Calculated properties

| crystal | symmetry | system | functional | ρλ along the c-axis [10⁻¹⁶ Ω m²] |
|---|---|---|---|---|
| hexagonal close-packed Re | - | at 7.5 gigapascals | optB88-vdW | 4.438 |
| TiCd | P4/nmm | - | DFT (r2SCAN) | 21.20 |
| C2NbZr | P4/mmm | 1/1 superlattice | DFT (r2SCAN) | 9.249 |
| LaMo2B2 | I4/mmm | - | r²SCAN+rVV10 | 98.10 |